Simulation summary

| formula | symmetry | theory | V/N [Å3/atom] |
|---|---|---|---|
| Rb3PaPu3S8 | R-3m, No. 166 | r2SCAN+rVV10 | 30.1 |
| Fe3At8 | C2/m, No. 12 | r2SCAN+rVV10 | 39.3 |
| Sr2Ni5Cu5 | Pmmm | DFT-r2SCAN | 14.7 |
| Li4FeRhO6 | C2, No. 5 | r2SCAN+U | 8.8 |
| Fe4Al3Si | P4/mmm, No. 123 | DFT-r2SCAN | 11.9 |
| CsNaRe2O8 | P-3m1, No. 164 | DFT-r2SCAN | 21.2 |
| Mg2AuGe | P4/mmm, No. 123 | DFT-r2SCAN | 17.9 |
| SrSc2In3 | P4/mmm | DFT-r2SCAN | 25.5 |
| TiFeGa2 | P4/mmm, No. 123 | DFT-r2SCAN | 14.3 |
| CsRaTaS4 | P2_1/m, No. 11 | r2SCAN+rVV10 | 32.6 |
| NiO2F | P-1, No. 2 | r2SCAN+U+rVV10 | 11.4 |
| YAuTe2 | Cm, No. 8 | r2SCAN+rVV10 | 29.9 |